Computed values

fcc Al symmetric tilt Σ5 (210)/[001] GB with Hg solute, one impurity atom per 0.89 nm² | r²SCAN (remark: only its sign was checked against measurements) | Rice-Wang strengthening energy per solute atom (positive = strengthening, negative = embrittling), solute in its most stable site on either fracture surface: -0.53 eV | work of separation with solute minus that without, per area (solute at the most stable site of either fracture surface): -0.10 J m⁻²